Computed values

Within PET-MAD-S 1.6 (machine-learned potential), orthorhombic WSiGe (010) in Pmmn, no. 59 (8.1 Å thick layer) is found to have a surface energy per unit area of 1.65 J/m².
Within rev-vdW-DF2, the neutral Te vacancy (V$_\text{Te}$) in trigonal TaWS$_{3}$Te in P3m1, no. 156 (supercell size: 24 atoms) (remark: doubtful: the cell isn't fully relaxed) is found to have an electronic DOS in a window of about ±0.4 eV centered on the Fermi energy of 0.471 states/eV per atom.